First-principles data

[DFT-r2SCAN] AuIr₂Ta₂ [P4/mbm], neutral gold vacancy (V_Au), 30-atom cell, from the pure elements: formation energy E_f = 1.76 eV
[DFT-PBEsol] HfNi6Si6 [P6/mmm], (10-11) surface, 3.7 Å film: D(E) averaged from about 0.2 eV below to about 0.2 eV above EF = 0.832 states/eV per atom
[HSE06+D3(BJ)] TiGeTe₆ [C2/m], 2D form, 1 layer: ionization energy = 5.00 eV
[MACE-MPA-0 (machine-learned potential)] Zn₂CdMg₂Se₅ [Imm2]: bulk modulus B = 48 GPa
[DFT (LDA)] HfTa2VC3 [R3m], neutral C vacancy (next to 6 Ta), 28-atom cell, from the pure elements (remark: doubtful: it includes the strain energy of another functional's geometry): formation energy E_f = 0.59 eV
[HISS] Al₃Ba₂ [P1̄], zinc-on-aluminum substitution (Zn_Al) (site 1 of 2), 1 in 18: D(E) averaged from about 0.4 eV below to about 0.4 eV above EF = 0.465 states/eV per atom
[HISS] Cu2HgGeS3Se [Cm], (010) surface, 11.7 Å film: calculated E_gap = 2.08 eV
[HISS] Cd2Zn3SSe4 [C2], (100) surface, 9.1 Å film: calculated direct band gap = 2.331 eV